First-principles data

Calculations on tetragonal Sr2HfCrO6 (P4/mmm) with PET-OMat-S (machine-learned potential) (remark: without LO-TO splitting) yield a highest Γ-point phonon frequency of 755 cm⁻¹.
Calculations on Ge5Si7 (Cm) with PET-MAD-S 1.6 (machine-learned potential) yield a Hill shear modulus of 50.91 GPa and a Young's modulus (Voigt–Reuss–Hill average) of 126.0 GPa.
With DFT (PBE), we obtain for wurtzite cadmium telluride (P6_3mc) a lowest q = 0 optical phonon frequency ν_opt (minus sign if imaginary) of 24.12 cm⁻¹.
With DFT (PBEsol), we obtain for tetragonal Al6Sb5Bi (P-4m2) (remark: doubtful: it includes the strain energy of another functional's geometry) a formation energy from the elements of -0.06 eV atom⁻¹.
With DFT (PBE), we obtain for BeZn3Te4 (Cm) (+2% uniaxial strain along [001]) a maximum distance from Zn to its first-shell neighbors of 2.701 Å and an avg. transverse strain ε_T of -0.491 %.
With DFT (r2SCAN), we obtain for monoclinic double perovskite La2MnFeO6 a max. atomic spin moment m_s of 4.020 μ_B.
With DFT (PBE), we obtain for orthorhombic AgCu5Sn2 (Amm2) a volume of 15.5 Å³ per atom.
Calculations on rhombohedral ordered Ge0.5Si0.5C (R3m) with optB88-vdW (remark: doubtful: it includes the strain energy of another functional's geometry) yield a formation energy from the elements of 0.03 eV atom⁻¹.
Calculations on orthorhombic Cd3SSeTe (Imm2) with Stillinger-Weber (force field) (remark: without LO-TO splitting) yield a highest Γ-point phonon frequency of 363 cm⁻¹.
Calculations on orthorhombic Ti2TaPd3Ge3 (Amm2) (ε_biax = +1.5% in the (100) plane) with DFT (PBE) yield a DOS near E_F (about ±0.2 eV) of 0.549 states/eV per atom, an energy relative to the unstrained structure of 4.429 meV per atom and a half-trace of the in-plane stress tensor (compression negative) of 2.792 GPa.
Calculations on Si2GeO6 (C222) with DFT (PBEsol) yield a CBM effective mass of 0.54 m₀.
Calculations on trigonal ordered AlTe0.25Se0.25S0.5 (P3m1) with PBE+D3(BJ) yield a hole effective mass (harmonic mean over directions) of 0.304 m₀, a Hill shear modulus of 19.47 GPa, a Young's modulus (Voigt–Reuss–Hill average) of 48.43 GPa, a second-order elastic constant C11 of 94.46 GPa and a second-order elastic constant C12 of 24.71 GPa.